Simulation summary

Cu2As2O7 (C2/m) (-1.6% uniaxial strain along [001]) was studied in PET-OMat-S (machine-learned potential), where its E(ε) − E(0) equals 0.519 meV per atom and its uniaxial stress σ (positive in tension) equals -0.736 GPa.

Cd₃MgS₂Se₂ (Cmmm) (+1% strain along [010], no Poisson relaxation) was studied in DFT-PBEsol, where its E(ε) − E(0) equals 0.665 meV per atom and its uniaxial stress σ (positive in tension) equals 1.257 GPa.

Ag₄Zn₂SnSiO₈ (P1) (biaxially strained by -1.6% in the (100) plane) was studied in DFT-PBEsol, where its E(ε) − E(0) equals 2.900 meV per atom and its mean in-plane stress σ_∥ (positive = tensile) equals -1.957 GPa.

Within DFT-PBEsol, Li₂HPS₄ (P1) ([100] axis strained uniaxially by -2%) is found to have an E(ε) − E(0) of 0.174 meV per atom and a uniaxial stress σ (positive in tension) of -0.194 GPa.